{"compound": "LaAg4", "space_group": "I4/mmm", "method": "r2SCAN meta-GGA", "La-site Vzz [×10²¹ V/m²]": -8.42, "La-site field-gradient asymmetry parameter": 0.00, "absolute value of the nuclear quadrupole coupling constant of lanthanum [MHz]": 41.9, "highest pure quadrupole resonance frequency of lanthanum [MHz]": 8.98, "Ag-site Vzz [×10²¹ V/m²]": 4.61, "Ag-site field-gradient asymmetry parameter": 0.74}
{"compound": "Ba2LaYSe4", "space_group": "P2/m, No. 10", "method": "r2SCAN+rVV10", "La-site Vzz [×10²¹ V/m²]": 2.92, "La-site field-gradient asymmetry parameter": 0.42, "absolute value of the nuclear quadrupole coupling constant of lanthanum [MHz]": 14.6, "highest pure quadrupole resonance frequency of lanthanum [MHz]": 3.06, "Y-site Vzz [×10²¹ V/m²]": 0.91, "Y-site field-gradient asymmetry parameter": 0.47}
{"compound": "In7Bi", "space_group": "Fm-3m, No. 225", "method": "r2SCAN meta-GGA", "Bi-site Vzz [×10²¹ V/m²]": 0.00}
{"compound": "Y5HgSe4", "space_group": "I4/m, No. 87", "method": "r2SCAN+rVV10", "Se-site Vzz [×10²¹ V/m²]": -2.16, "Se-site field-gradient asymmetry parameter": 0.66}